{"formula": "Sr3Mn2FeO9", "sg": "P3m1, No. 156", "case": "neutral V_Sr (site 2 of 3), 45-atom cell, from the pure elements", "xc": "GGA-PBEsol", "formation energy [eV]": 7.73}
{"formula": "Zr4InGeN2(11-20) surface", "sg": "P-6m2, No. 187", "case": "4.9 Å film", "xc": "GGA-PBEsol", "density of states within about 0.2 eV of the Fermi level [states/eV per atom]": 0.690}
{"formula": "SnGe7", "sg": "Pm, No. 6", "case": "neutral V_Ge (site 9 of 14), 32-atom cell", "xc": "HSE06 hybrid DFT", "remark": "doubtful: a label or description may not fit the structure that was computed", "density of states within about 0.4 eV of the Fermi level [states/eV per atom]": 0.139}
{"formula": "YTiGe(100) surface", "sg": "I4/mmm, No. 139", "case": "6.0 Å film", "xc": "r2SCAN meta-GGA", "work function [eV]": 3.67}
{"formula": "SrCa3Pt8", "sg": "Cm, No. 8", "xc": "HSE06 hybrid DFT", "density of states within about 0.4 eV of the Fermi level [states/eV per atom]": 0.474}
{"formula": "Nb6Mn7", "sg": "R-3m", "case": "(10-11) surface, 4.1 Å film", "xc": "GGA-PBEsol", "surface energy [J/m²]": 3.17}
{"formula": "HfZrV4", "sg": "F-43m, No. 216", "case": "neutral Hf_V, 24-atom cell", "xc": "HSE06 hybrid DFT", "density of states within about 0.4 eV of the Fermi level [states/eV per atom]": 1.381}
{"formula": "CaPdBi(110) surface", "sg": "F-43m, No. 216", "case": "11.8 Å film", "xc": "MS-PBEl", "work function [eV]": 3.48}
{"formula": "Sc4InAl3N8", "sg": "R3m, No. 160", "case": "Mg_Sc (site 2 of 4), 25% Mg", "xc": "optB86b-vdW", "calculated widest gap near the Fermi level [eV]": 1.217, "calculated gap between filled and empty levels [eV]": 0.000}
{"formula": "LaPdIn4Ga2", "sg": "P4/mmm", "xc": "GGA-PBEsol", "density of states within about 0.4 eV of the Fermi level [states/eV per atom]": 0.314}
{"formula": "CaZn2AlSn", "sg": "F222, No. 22", "xc": "rev-vdW-DF2", "remark": "doubtful", "density of states within about 0.4 eV of the Fermi level [states/eV per atom]": 0.269}
{"formula": "Pt6Zn8Al", "sg": "R-3, No. 148", "case": "neutral H_i, 30-atom cell, from the pure elements", "xc": "r2SCAN meta-GGA", "formation energy [eV]": 0.23}
{"formula": "CaInF6", "case": "(001)-cut slab, about 13 Å thick, with Br for the outermost F", "xc": "r2SCAN meta-GGA", "density of states within about 0.2 eV of the Fermi level [states/eV per atom]": 1.976}
{"formula": "Hf2NbGa", "case": "(110)-cut slab, about 7 Å thick", "xc": "GGA-PBEsol", "density of states within about 0.2 eV of the Fermi level [states/eV per atom]": 1.051}
{"formula": "Cs2KRbTe2Se4", "sg": "Cm", "xc": "optPBE-vdW", "energy of mixing from Cs2KRbTe6 and Cs2KRbSe6 in the Cm structure [meV/atom]": -49.89}
{"formula": "RbCl2F", "sg": "P4/mmm", "xc": "HSE06 hybrid DFT", "lattice constant a [Å]": 3.991, "lattice constant c [Å]": 7.014}
{"formula": "GeSi4(001) surface", "sg": "I4_1/amd, No. 141", "case": "20.5 Å film, hydrogen-capped", "xc": "HSE06 hybrid DFT", "calculated band gap [eV]": 1.34, "measured": "Si0.8Ge0.2 (alloy, amorphous): optical gap = 1.62 eV (film, hydrogenated (a-Si1-xGex:H), glow discharge)"}
{"formula": "Ba2Au4Ga3Sn", "sg": "P-4m2, No. 115", "xc": "SOGGA11", "density of states within about 0.4 eV of the Fermi level [states/eV per atom]": 0.474}
{"formula": "Pt2PdNi6", "sg": "P42/mnm", "case": "(100) surface, 15.3 Å film", "xc": "r2SCAN meta-GGA", "calculated band gap [eV]": 0.00}
{"formula": "half-Heusler ScNiBi(110) surface", "sg": "F-43m, No. 216", "case": "8.7 Å film", "xc": "DFT-LDA", "ionization potential [eV]": 4.04}
{"formula": "TiClI2", "sg": "Ama2, No. 40", "case": "neutral V_Ti, 32-atom cell", "xc": "r2SCAN meta-GGA", "net spin moment of the cell [μB]": 3.995, "largest spin moment on one atom [μB]": 0.969}
{"formula": "LaGd2Al3F18", "sg": "Immm", "xc": "HSE06 hybrid DFT", "net magnetic moment [μB per atom]": 0.58}
{"formula": "TlGeSbBr6", "sg": "P312", "xc": "HISS", "calculated smallest direct gap [eV]": 3.040}
{"formula": "TaCrN(10-10) surface", "sg": "P31m, No. 157", "case": "4.4 Å film", "xc": "HISS", "calculated band gap [eV]": 0.00}
{"formula": "AgInSn2(110) surface", "sg": "P4/mmm, No. 123", "case": "4.7 Å film", "xc": "HSE06 hybrid DFT", "calculated band gap [eV]": 0.00}
{"formula": "Hf3GaC2", "sg": "P6_3/mmc, No. 194", "xc": "r2SCAN+SOC", "density of states within about 0.4 eV of the Fermi level [states/eV per atom]": 0.218}
{"formula": "Ti5MoN6", "sg": "I4/mmm, No. 139", "xc": "TM", "remark": "doubtful: it includes the strain energy of another functional's geometry", "energy of mixing from MoN and TiN in the Pm-3m structure [meV/atom]": -12.00}
{"formula": "WMoSSe3", "sg": "Pmm2", "case": "Sb substituting for S, 1 in 8", "xc": "GGA-PBEsol", "remark": "doubtful", "net spin moment of the cell [μB]": 0.184, "largest spin moment on one atom [μB]": 0.045}
{"formula": "BaCu2Se2", "sg": "Pnma, No. 62", "xc": "GGA-PBEsol", "remark": "doubtful", "density [g/cm³]": 6.751}
{"formula": "layered LiNbO2", "case": "Na_Li, 12.5% Na", "xc": "GW (G0W0@HSE06)", "calculated widest gap near the Fermi level [eV]": 2.652, "calculated gap between filled and empty levels [eV]": 2.652}
{"formula": "Sn2ZrF8", "sg": "C2/m, No. 12", "case": "ultrathin sheet, 1 layer", "xc": "HSE06 hybrid DFT", "calculated smallest direct gap [eV]": 5.790}
{"formula": "Fr4TlBr5(110) surface", "sg": "I4, No. 79", "case": "16.0 Å film", "xc": "LAK", "remark": "doubtful: it includes the strain energy of another functional's geometry", "surface energy [J/m²]": 0.18}